We ran PBEsol ΔSCF on r2SCAN+rVV10 geometries on a surface Ni atom (bonded to H and 4 Si, and to Al of the adsorbate; 0.2 Å above the adsorbate-free surface's top heavy atom) beside reacted AlMe3 (split into C2H6Al (on Ni and Si) and CH3 (on Si)) on clean (010) face of orthorhombic NiSi (Pnma, shortest axis b) (coverage 0.89 × 10¹⁴ cm⁻²) (remark: its lab check passed, but had no case like this; the thin slab distorts; the surface is metastable, as it has a lower form; other products may be lower) and found that its ΔBE(Ni 2p3/2) vs. the substrate peak is -0.39 eV.